Computed values

Task: estimate the r2SCAN on HSE06 geometries result for cadmium on the silicon site (CdSi) in zinc-blende Si0.5Ge0.5 [F-43m, cubic] (an ordered alloy, charge -1, spin 1/2, about Cs symmetry, nucleus: Si with 4 Ge at 2.40 Å, 5.95 Å from the atom with the most spin, mean of 2 alike) (remark: sensitive to the k-mesh; the isotropic part lacks core polarization).
Answer: isotropic part of the ²⁹Si hyperfine tensor -9.71 MHz and anisotropic ²⁹Si hyperfine constant b (A∥ = a + 2b) -2.19 MHz

Task: estimate the DFT (r2SCAN) result for the hydrogen–nitrogen complex (H(i)–N(O)) in zircon-type HfSiO4 (charge +2, atom: Hf with 7 O at 2.01 to 2.43 Å and 1 N at 2.20 Å, 2.2 Å from the defect).
Answer: net Bader charge on Hf in the ground state 2.67 e and Δq_Bader(Hf) relative to the pristine bulk -0.07 e

Task: estimate the rev-vdW-DF2 result for the band of the symmetric Si-C stretch of CH3 bonded to Si (mixed with the symmetric Si-O stretch of O bonded to two Si; one mode per cell) at the reacting site after the step O-H* + SiMe3(NMe2) → O-SiMe3* + HNMe2 on (0001) surface of α-quartz SiO2 bearing 9.7 geminal silanols per nm² (lateral cell size 1.4 nm²) (remark: not checked against measurements; the product may have lower forms; less sure, as it couples to atoms that were held).
Answer: IR intensity per cell from the dynamic dipole normal to the surface 2.0 km/mol

Q: What does DD-PBE0 on HSE06 geometries give for hafnium on the magnesium site (HfMg) in rock-salt MgO (charge 0, spin 1, about C2h symmetry, nucleus: Mg with 6 O at 2.10 to 2.18 Å, 2.95 Å from the atom with the most spin, mean of 2 alike)?
A: The C_Q(²⁵Mg) is -2.36 MHz and the net unpaired spin inside the atomic Voronoi polyhedron is 0.043 electrons.

Task: estimate the DFT (r2SCAN) result for a single interstitial Ni atom in a-Zn2SiO4 (q = +3, E_F = E_g/2 above the VBM, average of the lowest-energy sites of all cells) (remark: not checked against measurements; a learned potential made the glass).
Answer: heat of solution relative to bulk Ni 1.35 eV and insertion energy relative to an isolated Ni atom -3.24 eV

Q: What does PBEsol ΔSCF on r2SCAN+rVV10 geometries give for a C atom (bonded to H, O and 2 C) of intact adsorbed AlMe2(OiPr) on 4H-SiC(0001):OH (all top Si atoms singly terminated) (adsorbate coverage of 1.02 per nm²) (remark: not checked against measurements; an idealized termination)?
A: The ΔE_B(C 1s) relative to C bound to H, O and 2 C in the free Me2Al(OiPr) molecule is -0.71 eV.

Task: estimate the DFT (r2SCAN) result for one added atom of tungsten in VN [P-6m2, hexagonal] (kick-out configuration on an V site).
Answer: QTAIM atomic charge q(W) 1.67 e, magnetic moment on the W atom 0 Bohr magnetons, defect relaxation volume 22.7 Å³, minimum W-N distance 2.06 Å and minimum W-V distance 2.67 Å

Q: What does hybrid DFT (HSE06) give for a Ga dangling bond (backed by two As and one O) with an added Br near the Al2O3/cation-terminated In0.5Ga0.5As(001) interface (distance into In0.5Ga0.5As from interface 1: 0.4 Å (upper cation-terminated (001) face of In0.5Ga0.5As, Al2O3 overlayer)) (remark: one site in one model; shallow levels aren't counted; a lower structure may be missing)?
A: The stable charge state q for E_F anywhere in the In0.5Ga0.5As band gap is 0.00 e.

Q: What does transition-state theory on HSE06//r2SCAN+rVV10 with r2SCAN+rVV10's prefactor give for a single Ag_ad on bare, dimerized Si(100) (buckled, p(2×2)) (remark: the same calculation in r2SCAN+rVV10 missed its lab check on barriers)?
A: The hopping rate per path in the easiest direction at 25 °C is 1.3e+07 s⁻¹, the hopping rate per path in the easiest direction at 100 °C is 1.8e+08 s⁻¹, the hopping rate per path in the easiest direction at 250 °C is 3.4e+09 s⁻¹ and the hopping rate per path in the easiest direction at 400 °C is 1.8e+10 s⁻¹.

Task: estimate the r2SCAN with semicore states result for an O atom (bonded to 3 In and 1 Ga at 1.89 to 2.48 Å) in amorphous indium-gallium oxide (2:1 In:Ga) (sample 6, generated by quenching, no defect introduced) (remark: such values missed their lab check; a learned potential made the glass).
Answer: ¹⁷O quadrupolar coupling constant C_Q -3.35 MHz

Q: What does ωB97M-V with measured sublimation enthalpies give for the reaction Co(tmeda)Cl2(g) + 2 HCOOH(g) → Co(s) + CH3N(CH3)CHCHN(CH3)CH3(g) + 2 CO2(g) + 2 H2(g) + 2 HCl(g) (tmeda: tetramethylethylenediamine) (remark: this method missed its lab check)?
A: The change in enthalpy on reaction, ΔH, at 298 K is 2.22 eV.

Q: What does HISS give for arsenic on the zinc site (AsZn) in wurtzite ZnO [P6_3mc, hexagonal] (μ_tot(q = +3) = 0 μB, μ_tot(q = +2) = 1 μB) (remark: one charge is never the lowest (negative U); from an extrapolated curve; such barriers missed their lab check, and real ones can be far lower)?
A: The electron capture barrier E_b (classical, CCD, initial charge state q = +3) is 0.19 eV, the electron capture barrier from Marcus theory (initial charge state +3) is 0.22 eV and the Marcus barrier for hole capture in charge state +2 is 0.21 eV.

Task: estimate the DD-r2SCAN result for silver on the indium site (AgIn) in zinc-blende InP [F-43m, cubic] (lowest-energy structure taken separately for each charge).
Answer: triply degenerate eigenvalue of the elastic dipole tensor (q = -2, E_F = E_v, > 0 for dilatation of the crystal) -1.7 eV

Q: What does HISS give for V_O+Cl near the SiO2-on-Si(001) interface (model 2) (0.8 Å deep in Si, measured from interface 1) (remark: one site in one model; not checked against measurements)?
A: The reaction energy ΔE for passivation with a reservoir of Cl2 molecules (Fermi level in the middle of the silicon band gap, negative when exothermic) is -0.65 eV and the E(products) − E(reactants) for passivation by HCl yielding 1/2 H2, with ε_F at silicon midgap is 0.37 eV.

Task: estimate the r2SCAN on r2SCAN+rVV10 geometries result for a surface Cu atom (bonded to 9 Cu, and to Si of the adsorbate; level with the adsorbate-free surface's top heavy atom; Cu-Cu 2.49 to 2.54 Å, Cu-adsorbate Si 2.83 Å) beside intact adsorbed SiF2 on bare Cu(111) (coverage 1.14 per nm²).
Answer: net Bader charge of the copper atom in the ground state 0.03 e and net Bader charge of the core-ionized copper atom, core-hole charge included 0.52 e

Q: What does LAK on r2SCAN geometries give for an O atom (bonded to 2 In and 2 Zn at 2.10 to 2.20 Å) in amorphous In-Zn oxide (In:Zn = 1:3) (defect-free, quenched sample 5) (remark: such values missed their lab check; a learned potential made the glass)?
A: The ¹⁷O quadrupolar coupling constant C_Q is 3.09 MHz.

Q: What does DFT-PBEsol give for H at the W(001)/TiN(001) coincidence interface (areal solute density 1/0.80 nm⁻², commensurate 8:9 surface cells, θ = 45°, ε(TiN) = -0.2%, -0.2%) (remark: the same calculation in r2SCAN missed its lab check; an idealized interface, with no sites tried inside the TiN)?
A: The ΔW_sep per solute atom (Rice-Wang), solute on the TiN fracture surface, negative for embrittlement is 0.78 eV.

Task: estimate the DFT (r2SCAN) result for PtCoO2 [R-3m, rhombohedral] (delafossite structure, in shear on (0001) along [0-110], other stresses relaxed) (remark: run without spin, though a magnetic state lies lower at the highest stress).
Answer: length of the most stretched Pt–O bond at 0% shear strain 1.999 Å, length of the most stretched Pt–O bond at 1.4% shear strain 1.999 Å, length of the most stretched Pt–O bond at 3.5% shear strain 2.000 Å, length of the most stretched Pt–O bond at 7% shear strain 2.003 Å, length of the most stretched Pt–O bond at 10.5% shear strain 2.007 Å and length of the most stretched Pt–O bond at 14% shear strain 2.014 Å

Task: estimate the TASK result for a Ga vacancy near the SiO2 interface on both polar faces of Al0.25Ga0.75N (3.2 Å deep in Al0.25Ga0.75N, measured from interface 1 (metal-polar (0001) face of Al0.25Ga0.75N against SiO2), 4 N neighbours) (remark: one site in one model; shallow levels aren't counted; a broken-symmetry spin state).
Answer: equilibrium trap charge state with the Fermi level at E_v of Al0.25Ga0.75N 1 e and stable charge q at the Al0.25Ga0.75N conduction-band edge Fermi level position -3 e

Q: What does r2SCAN on HSE06 geometries give for Sc on Hf's site next to Si on Hf's site in HfO2 [Pca21] (charge 0, spin 1/2, about C1 symmetry) (remark: a lower, rearranged state exists; the electron may be partly the host's own)?
A: The N↑ − N↓ summed over all Hf atoms is -0.01 electrons, the N↑ − N↓ summed over all O atoms is 1.02 electrons, the N↑ − N↓ summed over all Sc atoms is 0.00 electrons and the N↑ − N↓ summed over all Si atoms is -0.01 electrons.

Q: What does r2SCAN+rVV10 with PBEsol's Born charges and ε∞ give for TiO2:Be,Sb (rutile, 1 Be_Ti + 2 Sb_Ti in 16 f.u.) (stress-free P1 phase, most stable arrangement tested, ideal rutile frame with a ≤ b, single-domain state at fixed strain and 0 K) (remark: this method missed its lab check; the rutile cell is partly reconstructed; the rutile cell can't hold a distortion that may lower it; the cell is polar, so this may be a frozen ferroelectric's response; undoped rutile TiO2 comes out much too soft)?
A: The avg. static dielectric constant κ is 108, the ε_s along a is 89.3, the static ε_r along b is 89.9 and the total (ionic + electronic) dielectric constant in the c direction is 144.

Q: What does DFT-PBEsol give for a single Cr adatom at a type-A step edge (square microfacet) of Pd(111)?
A: The energy at the lower step edge relative to the terrace is -1.036 eV.

Q: What does hybrid DFT (HSE06) give for V_As near the Al0.25Ga0.75As/GaAs(001) interface, with the Al0.25Ga0.75As pseudomorphic (7.8 Å deep in Al0.25Ga0.75As from interface 2, site coordinated by 1 Al and 3 Ga) (remark: one site in one model; a metastable level; this method missed its lab check)?
A: The trap energy E_T − E_v in GaAs band-edge reference, vertical transition +3 → +2 is 0.39 eV, the structural relaxation energy after vertical charging, q = +3 to q = +2 is 0.38 eV and the mass-weighted distortion ΔQ (+3/+2) is 4.6 amu^½ Å.

Task: estimate the r2SCAN+rVV10//rev-vdW-DF2 result for H2* dissociation to 2 H* on Cp/Ir(211) at 2.2 Cp/nm² (simulation cell of 1.82 nm² in the surface plane) (remark: the same calculation in rev-vdW-DF2 missed its lab check on clean surfaces' barriers; the saddle is mainly another motion than the bond's breaking).
Answer: E_a,rev (from separately adsorbed products) 1.31 eV